r²SCAN, harmonic gives La3YO6 (#148) a frequency of the lowest-lying optic mode at the Brillouin-zone centre (r²SCAN, imaginary taken as negative) of 75 cm^-1, a highest q = 0 phonon frequency from the analytic part of the r2SCAN dynamical matrix of 557 cm^-1, a minimum r2SCAN phonon frequency at cell-doubling zone-boundary points (negative if imaginary) of 54 cm^-1, a max. imag. phonon freq. (r2SCAN, listed as negative, 0 if none) of 0 cm^-1, a maximum phonon wavenumber at the r2SCAN level of 586 cm^-1 and an average phonon frequency (r2SCAN) of 269 cm^-1.